First-principles data

Q: What does rVV10 give for C46H26Br6N8O12 [P-1] (remark: doubtful)?
A: The conduction-band effective mass is 7.16 m0.

Task: estimate the HSE06+D3 result for monoclinic hafnium trisulphide [P21/m, monoclinic].
Answer: cell volume per atom 20.6 Å³ per atom